{"compound": "gas-phase reaction SiCl2(CH3)2 → SiCl2CH3 + CH3", "method": "CCSD(T)//PBE0-D3(BJ)", "remark": "not checked against measurements", "reaction enthalpy at 298 K [kJ/mol]": 389.7}
{"compound": "a-SiO2 (4.1 Si-CH3/nm²)", "system": "O atom (in O2; bonded to O, and to C of the surface) of reacted O3 (split into CH3O (with CH3 from the slab, with no bond to the surface) and O2 (on C and Si)), at a coverage of 0.69/nm²", "method": "r2SCAN ΔSCF on r2SCAN+rVV10 geometries", "remark": "not checked against measurements; one small patch, and a learned potential made the glass; other products may be lower", "initial-state part of the O 1s shift (relative to O bonded to 2 O in gaseous O3) [eV]": -6.54}
{"compound": "N_O in amorphous In-Ga-Zn-O (In:Ga:Zn = 2:1:1)", "system": "O site originally coordinated by two Zn (1.91, 1.95 Å) and two In (2.18, 2.28 Å), Fermi level at the CBM, relative to ½N2 and ½O2", "method": "HSE06", "remark": "a learned potential made the glass; not checked against measurements, and a related check on crystals missed; one site in one model", "formation energy in charge state +1 [eV]": 5.72, "formation energy in charge state -1 [eV]": 4.05}
{"compound": "La in place of Hf paired with a vacancy of O at the 180° domain wall on (100) in polar orthorhombic (Pca21) Hf0.5Zr0.5O2", "system": "with the tetragonal pattern reversed and the polar layers in register, cations ordered in planes that alternate along c, charge +1, defect at (0, 0, 0) and (-0.25, -0.25, 0.25) of the non-polar parent's cell, 3-fold O site, one defect per 51 Å² of wall", "method": "r2SCAN+rVV10", "remark": "not checked against measurements; uncorrected for its images' field, which can attract the wall", "defect energy offset between the two domains, magnitude [eV]": 0.006}
{"compound": "isolated Ni⁰–Ni⁰ atom pair", "system": "lowest-energy electronic solution found", "method": "scalar-relativistic r2SCAN", "E_HOMO at R = 1.2 Å [eV]": -3.92, "E_HOMO at R = 1.3 Å [eV]": -3.45, "E_HOMO at R = 1.4 Å [eV]": -3.24, "E_HOMO at R = 1.5 Å [eV]": -3.38, "E_HOMO at R = 1.6 Å [eV]": -3.57, "E_HOMO at R = 1.8 Å [eV]": -3.75}
{"compound": "gas-phase reaction Ru(CO)4(NMe3) → Ru(CO)4 + NMe3", "method": "r2SCAN-D4//PBE0-D3(BJ)", "remark": "this method missed its lab check", "bond dissociation enthalpy at 298 K [kJ/mol]": 111.7}
{"compound": "gas-phase reaction HfI4 + Si(NH2)4 → Hf(NHSi(NH2)3)I3 + HI", "system": "second reactant: a molecular model of an amino group; surface modeled: silicon nitride", "method": "ωB97X-D3(BJ)", "remark": "another of the model's groups binds in the highest saddle, which may lie too low", "entropy of activation at 298 K and 1 bar (singlet pathway, from separated reactants) [J/(mol K)]": -166.3, "ΔE_ZPE (singlet TS minus separated reactants) [kJ/mol]": -9.1}
{"compound": "antipolar orthorhombic (Pbca) HfO2 with Si on 6.25% of the cation sites", "system": "clamped to the polar phase's (111) plane at -3% biaxial strain, in its own lowest orientation, one quasi-random Hf30Si2O64 cell", "method": "r2SCAN+rVV10", "mean Bader net atomic charge on silicon [e]": 3.28, "mean Bader net atomic charge on hafnium [e]": 2.72, "mean Bader net atomic charge on oxygen [e]": -1.38}
{"compound": "regular Ga-O bond near the a-Al2O3/a-InGa3Zn2O8 interface", "system": "0.9 Å into the amorphous InGa3Zn2O8 from interface 2, total charge 0, reaction: Ga-O + H2 → Ga-H + H-O", "method": "RPBE", "remark": "one path at one site in one model; not checked against measurements", "relative energy of the initial state (zero: separated neutral site and H2 gas molecule) [eV]": 1.06, "E_TS relative to neutral site + H2(g) [eV]": 1.95, "final-state energy relative to the isolated neutral site and gas-phase H2 [eV]": 1.67}
{"compound": "the gas-phase reaction BMe2(vinyl) → BMe2 + vinyl", "method": "a collision-limit estimate on r2SCAN-D4//PBE0-D3(BJ)", "remark": "not checked against measurements", "log10 of the upper-bound first-order rate constant (s⁻¹) in the high-pressure limit at 200 °C": -29.1, "log10 of the upper-bound first-order rate constant (s⁻¹) in the high-pressure limit at 300 °C": -20.5, "log10 of the upper-bound first-order rate constant (s⁻¹) in the high-pressure limit at 400 °C": -14.6}
{"compound": "SiO2 on strain-relaxed Si0.5Ge0.5(001)", "system": "Si atom (bonded to 2 O at 1.62 to 1.64 Å and 2 Si at 2.33 to 2.37 Å; 0.2 Å into the amorphous SiO2 from the interface) in a stack", "method": "HSE06 ΔSCF", "remark": "atoms' shifts narrowly missed their lab check; one small model of the interface; the alloy is an ordered stand-in; the frozen core made Si's shifts 12% too large in test molecules; includes this model's interface dipole", "Si 2p core-level shift with respect to the mean binding energy in the Si0.5Ge0.5 interior [eV]": 1.55}
{"compound": "C", "space_group": "Fd-3m", "system": "Ca on C's site, charge -2, no free-carrier scattering, 1e20 defects/cm³", "method": "r2SCAN + T-matrix and Boltzmann transport", "remark": "this method missed its lab check on dopants that give free carriers", "phonon thermal conductivity at 200 K [W m-1 K-1]": 602, "phonon thermal conductivity at 400 K [W m-1 K-1]": 429, "phonon thermal conductivity at 600 K [W m-1 K-1]": 383}
{"compound": "Ba-substituted perovskite SrTiO3 (1 Ba on Sr sites per 4 formula units)", "system": "(001) film at -2% biaxial strain, space group Cmm2, pseudocubic axes a ≤ b", "method": "LDA", "remark": "the same calculation in r2SCAN+rVV10 missed its lab check; for one orientation of the dopants; the cell is polar, so this may be a frozen ferroelectric's response; r2SCAN+rVV10 missed a lab check of how strain shifts anatase's soft mode; omits the quantum motion that keeps real SrTiO3 non-polar", "soft-mode frequency along the a axis [cm⁻¹]": 160, "soft-mode frequency (E ∥ b) [cm⁻¹]": 78, "soft-mode frequency ω_s in the c direction [cm⁻¹]": 95, "ratio of the soft-mode dielectric strength to the ionic permittivity along a": 0.41, "soft-mode fraction of the ionic dielectric tensor component ε_ion,bb": 0.20, "fraction of the c-axis ionic permittivity due to the soft mode": 0.29}
{"compound": "4H-silicon carbide", "system": "phosphorus–oxygen complex (P_Si–O_i), 4H polytype, charge +1, C1 symmetry, local vibrational mode: the 3rd highest of 3 found about its light atoms, mostly of atoms other than the defect's O and P, in a phonon gap", "method": "r2SCAN", "remark": "the defect has a further local mode, which wasn't calculated", "kinetic energy fraction of the mode localized on a C neighbor at 1.40 Å from the defect O": 0.33, "kinetic energy fraction of the mode localized on a C neighbor at 1.81 Å from the defect P": 0.23, "kinetic energy fraction of the mode localized on a C neighbor at 1.82 Å from the defect P": 0.14, "kinetic energy fraction of the mode localized on a Si neighbor at 1.99 Å from the defect O": 0.06, "kinetic energy fraction of the mode localized on a C neighbor at 1.79 Å from the defect P": 0.03}
{"compound": "a single Ru adatom on one layer of pseudomorphic Pt on Ir(111)", "method": "RPBE", "remark": "the same calculation in r2SCAN+rVV10 missed its lab check on metal adatoms; the added element's arrangement is assumed", "adsorption energy relative to the free atom (negative = bound) [eV]": -3.293}
{"compound": "wurtzite aluminum nitride", "system": "arsenic replacing aluminum, with 1 × 10²⁰ cm⁻³ of charge-neutral defects", "method": "PBEsol (partly with r2SCAN force constants) + T-matrix and Boltzmann transport", "remark": "the same calculation in r2SCAN missed its lab check", "mean phonon scattering rate at 2 THz due solely to defect-induced IFC changes [ns⁻¹]": 2.7, "mean phonon scattering rate at 3 THz due solely to defect-induced IFC changes [ns⁻¹]": 27, "mean phonon scattering rate at 4 THz due solely to defect-induced IFC changes [ns⁻¹]": 200, "mean phonon scattering rate at 6 THz due solely to defect-induced IFC changes [ns⁻¹]": 100, "mean phonon scattering rate at 8 THz due solely to defect-induced IFC changes [ns⁻¹]": 95, "mean phonon scattering rate at 12 THz due solely to defect-induced IFC changes [ns⁻¹]": 95}